{"formula": "tetragonal zirconium platinum silicide ZrPt2Si2(100) surface", "sg": "P4/nmm", "case": "7.8 Å slab", "xc": "PBEsol", "density of states within about 0.2 eV of the Fermi level [states/eV per atom]": 0.476}
{"formula": "monoclinic Au5Ag2 intermetallic", "sg": "C2/c", "case": "(001) facet, 7.5 Å slab", "xc": "r²SCAN+SOC", "density of states within about 0.2 eV of the Fermi level [states/eV per atom]": 0.304}
{"formula": "monoclinic Co2Ni3Al2 intermetallic", "sg": "C2/m", "xc": "PBEsol+SOC", "density of states within about 0.2 eV of the Fermi level [states/eV per atom]": 0.914, "largest spin moment on one atom [μB]": 1.278, "largest orbital moment on one atom, in size [μB]": 0.068}
{"formula": "tetragonal YPdBi2 intermetallic", "sg": "P4/nmm", "case": "(100) facet, 4.6 Å slab", "xc": "BLYP", "remark": "doubtful", "density of states within about 0.2 eV of the Fermi level [states/eV per atom]": 0.612}
{"formula": "RhCo4Pt3", "sg": "C2/m", "case": "(010) surface, 4.0 Å film", "xc": "r2SCAN", "density of states within about 0.2 eV of the Fermi level [states/eV per atom]": 0.933, "spin polarisation near the Fermi level [%]": -57.86, "largest spin moment on one atom [μB]": 2.209}
{"formula": "tetragonal TaNb4Ga3 intermetallic", "sg": "I4/mcm", "case": "(101) facet, 11.3 Å slab", "xc": "PBEsol", "remark": "doubtful: the average over energy may be far from the value at the Fermi level itself, and can even change the other way", "density of states within about 0.2 eV of the Fermi level [states/eV per atom]": 0.887}
{"formula": "orthorhombic nickel boride NiB(001) surface", "sg": "Pnma", "case": "11.8 Å slab", "xc": "PBEsol", "density of states within about 0.2 eV of the Fermi level [states/eV per atom]": 0.403}
{"formula": "monoclinic Sc3Pd7 intermetallic", "sg": "C2/m", "case": "(100) facet, 14.1 Å slab", "xc": "HSE12s", "density of states within about 0.2 eV of the Fermi level [states/eV per atom]": 0.325}
{"formula": "dysprosium titanium germanide DyTiGe", "case": "slab model of the (001) surface, t ≈ 8 Å, outermost Dy atoms replaced with Er", "xc": "r2SCAN", "density of states within about 0.2 eV of the Fermi level [states/eV per atom]": 1.971, "spin polarisation near the Fermi level [%]": -88.85, "largest spin moment on one atom [μB]": 2.595}
{"formula": "rhombohedral PdAu2 intermetallic", "sg": "R-3m", "case": "(11-20) facet, 5.7 Å slab", "xc": "LDA", "density of states within about 0.2 eV of the Fermi level [states/eV per atom]": 0.576}
{"formula": "orthorhombic scandium bismuth telluride Sc5BiTe4(010) surface", "sg": "Immm", "case": "5.8 Å slab", "xc": "LDA", "density of states within about 0.2 eV of the Fermi level [states/eV per atom]": 0.803}
{"formula": "hexagonal palladium copper germanide Pd6Cu2Ge(10-10) surface", "sg": "P-62m", "case": "6.3 Å slab", "xc": "HSE06", "density of states within about 0.2 eV of the Fermi level [states/eV per atom]": 0.252}
{"formula": "AuBi intermetallic", "case": "slab model of the (001) surface, roughly 12 angstroms thick", "xc": "HSE06", "density of states within about 0.2 eV of the Fermi level [states/eV per atom]": 0.403}
{"formula": "tetragonal VWSn intermetallic", "sg": "I4/mmm", "case": "(101) facet, 6.2 Å slab", "xc": "PBEsol", "density of states within about 0.2 eV of the Fermi level [states/eV per atom]": 0.969}
{"formula": "BaAgGa3", "sg": "I4mm", "case": "(100) surface, 9.0 Å film", "xc": "BEEF-vdW", "remark": "doubtful", "density of states within about 0.2 eV of the Fermi level [states/eV per atom]": 0.642}
{"formula": "rhombohedral palladium nickel germanide Pd2NiGe4(10-11) surface", "sg": "R-3m", "case": "9.9 Å slab", "xc": "PBEsol", "density of states within about 0.2 eV of the Fermi level [states/eV per atom]": 0.454}
{"formula": "monoclinic Mo3IrPt2 intermetallic", "sg": "P2/m", "case": "(001) facet, 13.3 Å slab", "xc": "HSE06", "density of states within about 0.2 eV of the Fermi level [states/eV per atom]": 0.488}
{"formula": "tetragonal MgSc5Zn4 intermetallic", "sg": "P4/mmm", "xc": "r²SCAN+D3(BJ)-ATM", "density of states within about 0.2 eV of the Fermi level [states/eV per atom]": 0.832}
{"formula": "tetragonal LaPd4Sn6 intermetallic", "sg": "I-42m", "case": "(001) facet, 10.0 Å slab", "xc": "r2SCAN", "density of states within about 0.2 eV of the Fermi level [states/eV per atom]": 0.379}
{"formula": "rhombohedral SrCaNiZn intermetallic", "sg": "R3m", "case": "(11-20) facet, 6.3 Å slab", "xc": "AM05", "density of states within about 0.2 eV of the Fermi level [states/eV per atom]": 0.641}
{"formula": "hexagonal tantalum tin selenide TaSnSe2(11-20) surface", "sg": "P6_3/mmc", "case": "6.8 Å slab", "xc": "r2SCAN", "density of states within about 0.2 eV of the Fermi level [states/eV per atom]": 0.250}
{"formula": "orthorhombic Hf2ZrCN2(100) surface", "sg": "Immm", "case": "9.7 Å slab", "xc": "r2SCAN", "density of states within about 0.2 eV of the Fermi level [states/eV per atom]": 0.379}
{"formula": "hexagonal Pt3Al2 intermetallic", "sg": "P6_3/mmc", "case": "(0001) facet, 6.5 Å slab", "xc": "PBEsol", "remark": "doubtful", "density of states within about 0.2 eV of the Fermi level [states/eV per atom]": 0.361}
{"formula": "hexagonal Cu3Sn intermetallic", "sg": "P6_3/mmc", "case": "(11-20) facet, 13.7 Å slab", "xc": "BEEF-vdW", "density of states within about 0.2 eV of the Fermi level [states/eV per atom]": 0.331}